A surface C atom (bonded to 3 H, and to S of the adsorbate; 0.8 Å below the adsorbate-free surface's top heavy atom) beside reacted SO2 (turned into CH3O2S (with CH3 from the slab, on Si)) on (101) surface of α-cristobalite SiO2 bearing 2.4 trimethylsiloxy and 2.4 OH groups per square nanometer (coverage 0.61 per nm²) was studied in r2SCAN on r2SCAN+rVV10 geometries (remark: one of several forms of this termination; other products may be lower), where its ground-state q_Bader(C) equals -0.23 e and its Bader charge on C in the core-hole state, including the charge of the hole equals -1.17 e.
Within r2SCAN on r2SCAN+rVV10 geometries, a C atom (bonded to 3 H and C) of intact adsorbed BuSH on fluorinated m-HfO2(-111) slab with 18.3 F atoms per nm² of surface (coverage 0.76 per nm²) (remark: the surface is metastable, as it has a lower form; a bond of the surface opens) is found to have a ground-state q_Bader(C) of -0.03 e, a Bader charge on C in the core-hole state, including the charge of the hole of -1.09 e and a gain in QTAIM electron population of the adsorbate due to the core hole (exaggerates the charge transfer) of 0.06.